DFT results

hybrid DFT (HSE06) gives ScSbTe3 (R3m) a theoretical energy gap of 1.00 eV.
DFT (r2SCAN) gives Fe4 K1 S5 (#12) a theoretical energy gap of 0.93 eV.
DFT (r2SCAN) gives Cu1 H2 Rh2 U3 Zn3 (#189) a theoretical energy gap of 0.00 eV.
hybrid DFT (HSE06) predicts that layered perovskite rubidium tetrafluoromanganate(II) has a theoretical energy gap of 4.89 eV.